DFT results

We ran r2SCAN meta-GGA on EuNi₂Cu₃ intermetallic (space group P6/mmm) and found that its unscreened intraband plasma energy is 4.15 eV, its lowest of the three principal unscreened plasma energies is 4.01 eV, its plasmonic figure of merit −ε′/ε″ at 633 nm is 0.42, its solar absorptance αs (opaque) is 36 %, its daylight transmittance of a 10 nm film is 29 % and its width of the photon-energy range with hyperbolic dispersion is 0.00 eV. We ran r2SCAN meta-GGA on Ag5Au7 (space group C2/m) and found that its unscreened intraband plasma energy is 7.38 eV, its lowest of the three principal unscreened plasma energies is 7.09 eV, its plasmonic figure of merit −ε′/ε″ at 633 nm is 6.4, its solar absorptance αs (opaque) is 17 %, its daylight transmittance of a 10 nm film is 63 % and its width of the photon-energy range with hyperbolic dispersion is 0.00 eV. When beta-NbH is calculated with r2SCAN meta-GGA, the unscreened intraband plasma energy is 5.74 eV, the lowest of the three principal unscreened plasma energies is 5.48 eV, the first (lowest) plasmon energy is 21.33 eV, the plasmonic figure of merit −ε′/ε″ at 633 nm is 0.02, the solar absorptance αs (opaque) is 41 % and the daylight transmittance of a 10 nm film is 22 %. When La₂PdAu intermetallic (space group Amm2) is calculated with r2SCAN meta-GGA, the unscreened intraband plasma energy is 4.29 eV, the lowest of the three principal unscreened plasma energies is 3.98 eV, the first (lowest) plasmon energy is 11.44 eV, the plasmonic figure of merit −ε′/ε″ at 633 nm is 0.23, the solar absorptance αs (opaque) is 42 % and the daylight transmittance of a 10 nm film is 37 %. When the hafnium niobium carbide Hf₂NbC₂ (space group C2/c) is calculated with r2SCAN meta-GGA, the unscreened intraband plasma energy is 3.70 eV, the lowest of the three principal unscreened plasma energies is 3.13 eV, the solar absorptance αs (opaque) is 50 %, the daylight transmittance of a 10 nm film is 33 % and the average interband ε₂ between 800 and 2500 nm is 24. When RuZn₁₃ intermetallic (space group C2/m) is calculated with r2SCAN meta-GGA, the unscreened intraband plasma energy is 4.83 eV, the lowest of the three principal unscreened plasma energies is 4.51 eV, the first (lowest) plasmon energy is 13.67 eV, the solar absorptance αs (opaque) is 36 %, the daylight transmittance of a 10 nm film is 13 % and the width of the photon-energy range with hyperbolic dispersion is 0.00 eV. We ran r2SCAN+rVV10 on the lanthanum manganese carbide LaMnC (space group P4/nmm) and found that its unscreened intraband plasma energy is 3.22 eV, its lowest of the three principal unscreened plasma energies is 2.44 eV, its first (lowest) plasmon energy is 11.38 eV, its plasmonic figure of merit −ε′/ε″ at 633 nm is 0.20, its solar absorptance αs (opaque) is 47 % and its daylight transmittance of a 10 nm film is 34 %. We ran r2SCAN meta-GGA on NbPN₃ (space group Amm2) and found that its unscreened intraband plasma energy is 2.11 eV, its lowest of the three principal unscreened plasma energies is 0.64 eV, its first (lowest) plasmon energy is 1.13 eV, its interband transition threshold is 1.60 eV, its width Δ(ħω) of the transparency band above the plasmon is 0.47 eV and its solar absorptance αs (opaque) is 74 %. When Cu7As (space group Fm-3m) is calculated with r2SCAN meta-GGA, the unscreened intraband plasma energy is 5.91 eV, the first (lowest) plasmon energy is 15.97 eV, the plasmonic figure of merit −ε′/ε″ at 633 nm is 1.3, the solar absorptance αs (opaque) is 23 %, the daylight transmittance of a 10 nm film is 28 % and the average interband ε₂ between 800 and 2500 nm is 64. When the palladium gold antimonide PdAu₂Sb₆ (space group P-31m) is calculated with r2SCAN+rVV10, the unscreened intraband plasma energy is 4.69 eV, the lowest of the three principal unscreened plasma energies is 4.54 eV, the first (lowest) plasmon energy is 15.56 eV, the plasmonic figure of merit −ε′/ε″ at 633 nm is 0.41, the solar absorptance αs (opaque) is 30 % and the daylight transmittance of a 10 nm film is 16 %. We ran r2SCAN meta-GGA on Sr₂NiCuAl₄ intermetallic (space group Amm2) and found that its unscreened intraband plasma energy is 4.25 eV, its lowest of the three principal unscreened plasma energies is 3.48 eV, its first (lowest) plasmon energy is 12.50 eV, its plasmonic figure of merit −ε′/ε″ at 633 nm is 0.01, its solar absorptance αs (opaque) is 43 % and its daylight transmittance of a 10 nm film is 36 %. We ran r2SCAN meta-GGA on Hf₆CuAl₂ intermetallic (space group P-62m) and found that its unscreened intraband plasma energy is 3.97 eV, its lowest of the three principal unscreened plasma energies is 1.95 eV, its first (lowest) plasmon energy is 16.06 eV, its solar absorptance αs (opaque) is 44 %, its daylight transmittance of a 10 nm film is 20 % and its width of the photon-energy range with hyperbolic dispersion is 0.00 eV. When Mg₂Pd₃Cu intermetallic (space group P-3m1) is calculated with r2SCAN meta-GGA, the unscreened intraband plasma energy is 5.16 eV, the lowest of the three principal unscreened plasma energies is 4.39 eV, the first (lowest) plasmon energy is 15.22 eV, the plasmonic figure of merit −ε′/ε″ at 633 nm is 0.74, the solar absorptance αs (opaque) is 33 % and the daylight transmittance of a 10 nm film is 33 %. We ran r2SCAN meta-GGA on Sc₃NiPd₂Ga₃ intermetallic (space group P-62m) and found that its unscreened intraband plasma energy is 3.75 eV, its lowest of the three principal unscreened plasma energies is 3.07 eV, its first (lowest) plasmon energy is 13.14 eV, its solar absorptance αs (opaque) is 43 %, its daylight transmittance of a 10 nm film is 22 % and its width of the photon-energy range with hyperbolic dispersion is 0.00 eV. When VNiZn intermetallic (space group I4mm) is calculated with r2SCAN meta-GGA, the unscreened intraband plasma energy is 3.75 eV, the first (lowest) plasmon energy is 12.69 eV, the solar absorptance αs (opaque) is 42 %, the daylight transmittance of a 10 nm film is 17 % and the average interband ε₂ between 800 and 2500 nm is 37. We ran r2SCAN meta-GGA on KNi2S2 (space group I4/mmm) and found that its unscreened intraband plasma energy is 2.28 eV, its lowest of the three principal unscreened plasma energies is 1.71 eV, its first (lowest) plasmon energy is 2.97 eV, its width Δ(ħω) of the transparency band above the plasmon is 0.00 eV, its solar absorptance αs (opaque) is 72 % and its daylight transmittance of a 10 nm film is 54 %.